First-principles data

compound & case & functional & remark & energy of the crystal that it was cut from relative to the bulk monoclinic (P21/c) phase [meV per cation] \\
\hline
free-standing Hf$_{0.5}$Zr$_{0.5}$O$_{2}$ slab (parent phase: polar orthorhombic Pca21, orientation: (001), cation layers: 6) & polar axis along c, alternating Hf/Zr layers, uptake of 1 HCl per 26 Å² on each face, face polarity labels taken from the as-cut slab & PBEsol on r2SCAN+rVV10 geometries & not checked against measurements & 55.8 \\
vacuum-separated ZrO$_{2}$ (110) slab containing 6 cation planes and constructed from the tetragonal structure (space group P42/nmc) & indices based on a 3.6 × 3.6 × 5.2 Å unit cell, F substituted for 2 O per 26 Å² on each face, 2 F per O removed & HSE06 on r2SCAN+rVV10 geometries & not checked against measurements & 95.3 \\
vacuum-separated HfO$_{2}$ (001) slab containing 6 cation planes and constructed from the tetragonal structure (space group P42/nmc) & Miller indices referred to a 3.6 × 3.6 × 5.2 Å cell, 1 NH$_{3}$ adsorbed per 25 Å² surface cell on each side & r2SCAN on r2SCAN+rVV10 geometries & not checked against measurements & 147.5 \\